Simulation summary

| crystal | space group | system | method | remark | result |
|---|---|---|---|---|---|
| Si(100)-(2×1):Cl with one Cl on each dimer atom | - | etch step (*Si)SiCl3 + Cl(g) → *Si• + SiCl4(g) (Cl• breaking the last Si-Si back bond; once the site has reacted with 2 Cl2; Ge in place of one of the site's Si neighbours), 1.18 nm² surface cell | transition-state theory on RPBE//r2SCAN+rVV10 | r2SCAN+rVV10 missed its lab check on barriers; a lower path may exist; includes the strain of a crowded layer; semilocal DFT tends to lower or remove radicals' barriers | log10 of the rate constant of crossing the barrier in s⁻¹ (from the adsorbed state, 25 °C) 4.4 |
| Ni<sub>2</sub>Ta<sub>3</sub>Si | #227 | geometry optimized at the r²SCAN level | LAK | - | ballistic conductance per area (across the (001) plane) 0.203 ×10¹⁵ S/m²; ballistic conductance per area (across the (110) plane) 0.211 ×10¹⁵ S/m²; ballistic conductance per area (across the (111) plane) 0.215 ×10¹⁵ S/m² |